DFT results

Crystal & Symmetry & Theory & Rise of the highest Raman-active line for 1% of linear compression [cm⁻¹] \\
\hline
MoGe2 & Pnma & r2SCAN & 15.1 \\
ErRh2Si2 & I4/mmm & r2SCAN & 34.3 \\
AlGe$_2$Bi & #9 & r2SCAN+rVV10 & 15.4 \\
Zr$_5$Ge$_2$Sb$_2$ & #64 & r2SCAN+rVV10 & 13.4 \\